DFT results

aqueous reaction of HCl with Si(NHSiH3)2F–NHSiH3 (a molecular model of silicon nitride) to cleave the Si–N linkage, extra explicit H2O: 3, etchant: 1 mol/L, preassociated, mechanism: associative by LC-ωPBE-D3(BJ)/SMD//B3LYP-D4 (remark: this method missed its lab check; the change with temperature is unreliable; ωB97M-V's Si-N barriers are far below those from measured etch rates) → lg(k/s⁻¹) per bond from Eyring theory at 80 °C and c(preassociated etchant) = 1 mol/L 3.7
attack of OH⁻ on SiH(CH3)2-OSiH3 (a cluster representing a silylated oxide or low-κ dielectric film) that breaks the Si–O bond in water, explicit solvation by 3 further H2O, 1 mol dm⁻³ etchant, by an associative mechanism by PBE0-D3(BJ)/SMD//B3LYP-D4 (remark: this method missed its lab check; the change with temperature is unreliable) → log10(k_Eyring/s⁻¹) per bond at 80 °C with 1 mol/L etchant 2.4